Simulation summary

* Al3Co6MoHf2 (space group P4/mmm), +1.2% biaxial strain parallel to (001): PBEsol atomic volume 13.1 Å^3/atom